Formula; Symmetry; Theory; Remark; Formation energy from the elements [eV atom⁻¹]; measured
Al₆Fe₃Mn; Amm2, orthorhombic; r2SCAN; doubtful; -0.21; -
Cu₃Hf₃Mo₂Ti₃W; Imm2, orthorhombic; AM05; doubtful: it includes the strain energy of another functional's geometry; -0.04; -
WRu2Ir; Cmcm; HSE06; -; -0.31; -
CGe₅PbSi; Pmm2, orthorhombic; BEEF-vdW; doubtful: it includes the strain energy of another functional's geometry; 0.41; -
bismuthinite (Bi₂S₃); Pnma, orthorhombic; r2SCAN+D4; doubtful: it includes the strain energy of another functional's geometry; -0.51; formation enthalpy = -143.1 kJ/mol (bismuthinite)
Al₂MgNiZn₂Zr₃; Amm2, orthorhombic; PET-OMat-S (machine-learned potential); -; -0.41; -
LaPt₄Zn; P6̄m2, hexagonal; AM05+SOC; doubtful: it includes the strain energy of another functional's geometry; -0.71; -
Ca3InN; Pm-3m; PBEsol; -; -0.71; -